1. non-crystalline In–Ga–Zn oxide with [In]:[Ga]:[Zn] = 4:2:3, O atom (bonded to 2 In, 1 Ga and 1 Zn; 2.76 Å from the defect) at interstitial H (charge +1; as a hydroxyl; nearest metals Zn at 2.2 Å, Zn at 2.6 Å, In at 2.6 Å, In at 2.7 Å and In at 2.8 Å): HSE06 on r²SCAN geometries (remark: such values missed their lab check; a learned potential made the glass) ¹⁷O quadrupole coupling constant (C_Q) 3.46 MHz
2. amorphous Al2O3 with 7.2 OH per nm², F atom (in CHF2; bonded to C; one of 2 alike) of reacted CF2 (turned into CH2F2O (with H2O from the slab, with no bond to the surface)), coverage 0.90 per nm²: r²SCAN+rVV10 (remark: one small patch, and a learned potential made the glass; the surface is metastable, as it has a lower form; other products may be lower) bond length d(F-C) 1.37 Å, vertical offset Δz from the highest non-H atom of the pre-adsorption surface 0.4 Å